Crystal	Symmetry	Case	Method	Remark	Result
NdCuBi2	P4/nmm	(001) surface	r2SCAN+rVV10	perhaps lowered by a distortion	surface energy 0.9 J/m^2
Ga3Sb2As	Cmc21	-	DFT-HSE06	-	computed minimum direct energy gap 0.94 eV; computed Eg (with SOC) 0.74 eV